{"compound": "Ru8Tl8O27", "space_group": "P-4m2", "method": "DFT-r2SCAN", "bulk modulus B [GPa]": 157}
{"compound": "Mn3Si2O25P6", "space_group": "R-3c", "method": "r²SCAN+U", "bulk modulus B [GPa]": 65}
{"compound": "Pd5Ba", "space_group": "Pnma", "method": "DFT-r2SCAN", "bulk modulus B [GPa]": 84}
{"compound": "TiCoGa4Si", "space_group": "P4/mmm", "method": "DFT-r2SCAN", "bulk modulus B [GPa]": 124}